Simulation summary

crystal & symmetry & system & method & result \\
\hline
SnGeSSe$_3$ & P3m1, #156 & bismuth substituting for tin, -1.6% (0001) epitaxial strain, dopant fraction 1/4 & GGA-PBE & theoretical gap between filled and empty levels 0.000 eV \\
CdZnTe$_2$(11-20) slab & R3m, #160 & 6.8 Å thick layer & PW91 & surface energy 0.26 J/m2 \\
L12 TaCo$_3$(111) slab & - & 6.2 Å thick layer & DFT-LDA & work function 5.24 eV \\
HfZrO$_4$(110) slab & I4$_1$/a, #88 & 5.4 Å thick layer & r²SCAN & electron affinity 2.25 eV \\
Nb$_2$CrMnP$_2$(100) slab & Pmn2$_1$, #31 & 5.3 Å thick layer & GGA-PBEsol & density of states within about 0.2 eV of the Fermi level 0.863 states/eV per atom; spin polarisation near the Fermi level -3.05 %; largest spin moment on one atom 2.698 μB \\
HfNbAlC(11-20) slab & P-3m1, #164 & 6.4 Å thick layer & PET-MAD-S 1.6 (machine-learned potential) & surface energy 2.47 J/m2 \\
SnGeSeTe & R3m & (11-20) surface, 6.3 Å film & GGA-PBE & electron affinity 4.13 eV \\
CsK$_3$I$_2$Br$_2$ & I4/mmm, #139 & - & PET-OMat-S+D3(BJ) (machine-learned potential) & energy of formation -1.84 eV/atom \\
Mg$_6$AlSn & P-6m2, #187 & silver substituting for magnesium (site 2 of 2), 1 in every 18 substituted & GGA-PBE & lattice constant a 6.219 Å; lattice constant c 5.129 Å; mean distance from the doped site to its 12 nearest neighbours 3.093 Å; change in volume per atom -1.203 % \\
SnGeSi$_{14}$ & P-42m, #111 & neutral germanium-on-silicon antisite (site 4 of 5), 32 atoms/cell & GGA-PBEsol & theoretical widest gap near the Fermi level 0.214 eV; theoretical gap between filled and empty levels 0.214 eV \\
TeSe(100) slab & C2, #5 & 22.0 Å thick layer & PET-MAD-S 1.6+D3(BJ) (machine-learned potential) & surface energy 0.52 J/m2 \\
LaBi$_2$FeO$_6$ & R3, #146 & neutral vacancy on the oxygen sublattice (4-fold site), 30 atoms/cell & r²SCAN & net spin moment of the cell 13 μB; largest spin moment on one atom 3.604 μB \\